Calculations on ZrAl3-type InPd3 (+2% biaxial strain in the (100) plane, other dimensions held) with HSE06 yield an electronic density of states near the Fermi level (within about 0.2 eV) of 0.142 states/eV per atom, a strain energy per atom of 12.67 meV per atom and an average of the two in-plane principal stresses (tension taken as positive) of 5.977 GPa.
With HSE06, we obtain for orthorhombic ordered Sr0.5Ca0.5Ga (Amm2, No. 38) an electronic density of states near the Fermi level (within about 0.2 eV) of 0.389 states/eV per atom and a mean Fermi velocity ⟨vF⟩ of 6.221 10⁵ m/s.
Calculations on orthorhombic HgMg2Te4Zn (Pmm2, No. 25) with r²SCAN yield a maximum distance from Mg to its first-shell neighbors of 2.796 angstrom.
With PBEsol+DMFT, we obtain for orthorhombic Au5Ti (Cmmm, No. 65) a max. long-lived d moment (PM state) of 0.659 μB, a largest instantaneous d-electron local moment of 1.734 μB and a m*/m_band of 1.438.